crystal	system	method	remark	result
dried amorphous SiO2, with strained, exposed Si and 1.4 free OH per nm²	Cl atom (in ClF; bonded to F, and to O of the surface) of reacted ClF3 (split into ClFO (with O from the slab, with no bond to the surface) and 2 × F (on Si)), coverage 0.69 per nm²	r2SCAN+rVV10	one small patch, and a learned potential made the glass; the surface is metastable, as it has a lower form; other products may be lower	length of the Cl–F bond 1.69 angstrom; d(Cl–O_surf) 1.49 angstrom; Δz above the uppermost heavy atom of the adsorbate-free surface 1.8 angstrom
hydroxylated m-HfO2(-111) slab with 2.3 singly coordinated and 2.3 bridge-bonded OH groups per nm² of surface	Cl atom (in ClF, which has no bond to the surface; bonded to F) of reacted ClF3 (split into ClF2 (on Hf) and F (on Hf)), 0.76 nm⁻² coverage	r2SCAN+rVV10	other products may be lower	length of the Cl–F bond 1.70 angstrom; Δz above the uppermost heavy atom of the adsorbate-free surface 1.3 angstrom